DFT results

C40 TaSi2 [P6422] by OFR2 → ΔHf -0.44 eV atom⁻¹ [experiment: formation enthalpy = -117 kJ/mol (298 K)]
Ti6AlIn2N3 [C2/m] by HSE → ΔHf -1.15 eV atom⁻¹
CaCd2Ga2N4 (calcium cadmium gallium nitride) [#8] by PET-OMat-S (machine-learned potential) → ΔHf -0.14 eV atom⁻¹
intermetallic Pd2Cu2InSn [#107] by vdW-DF2 → ΔHf -0.18 eV atom⁻¹
ordered Ba0.5Sr0.5Pb2As2 [#10] by r²SCAN+rVV10+SOC → ΔHf -0.65 eV atom⁻¹
ordered Mg0.75Hg0.25Se [#65] by SevenNet-0 (machine-learned potential) → ΔHf -0.89 eV atom⁻¹
Cd2Zn2Se3Te [R3m] by WC (remark: doubtful: it includes the strain energy of another functional's geometry) → ΔHf -0.52 eV atom⁻¹
Ag2CuSbSe4 [#82] by rev-vdW-DF2 (remark: doubtful: it includes the strain energy of another functional's geometry) → ΔHf -0.08 eV atom⁻¹
intermetallic Zr2Cu4ZnAl [#164] by BEEF-vdW → ΔHf -0.26 eV atom⁻¹
Mo4V2C3 (molybdenum vanadium carbide) [#157] by HSE → ΔHf -0.30 eV atom⁻¹
Fr2Li2ZnCuPo4 [C222] by PET-MAD-S 1.6 (machine-learned potential) → ΔHf -0.70 eV atom⁻¹
wurtzite lanthanum nitride by PET-MAD-S 1.6 (machine-learned potential) (remark: doubtful: it relaxed to a cell whose proportions differ from the given one's by over 8%) → ΔHf -1.57 eV atom⁻¹ [experiment: LaN (NaCl type, Fm-3m): formation enthalpy = -72 kcal/mol, or -1.56 eV/atom]
MgHfIrGa [F-43m] by r²SCAN → ΔHf -0.59 eV atom⁻¹
W2NbB2 (tungsten niobium boride) [#127] by LAK → ΔHf -0.31 eV atom⁻¹
Rb2NaInI4 (rubidium sodium indium iodide) [#10] by r²SCAN+D3(BJ)-ATM (remark: doubtful: it includes the strain energy of another functional's geometry) → ΔHf -1.52 eV atom⁻¹
Sr2AuO2Cl [#166] by r²SCAN → ΔHf -2.34 eV atom⁻¹
Mg3Zn5S7Se [P3m1] by GGA-PBEsol → ΔHf -1.02 eV atom⁻¹
Hf2ZrS3Se3 [#156] by DFT-LDA → ΔHf -1.52 eV atom⁻¹
Ti3NiN [Cmcm] by optB88-vdW (remark: doubtful: it includes the strain energy of another functional's geometry) → ΔHf -1.07 eV atom⁻¹
GeCd2Zn3O6 [#146] by HSE → ΔHf -1.27 eV atom⁻¹
ordered Zn0.2Hg0.8S0.2Se0.2Te0.6 [#8] by AM05 (remark: doubtful: it includes the strain energy of another functional's geometry) → ΔHf -0.23 eV atom⁻¹
Li2CaSiSe4 [I-4] by r²SCAN → ΔHf -1.25 eV atom⁻¹
Ca4Ga6O13 (calcium gallium oxide) [#217] by TM → ΔHf -2.28 eV atom⁻¹
Ca2PdAgP2 (calcium palladium silver phosphide) [#187] by GGA-PBEsol → ΔHf -0.90 eV atom⁻¹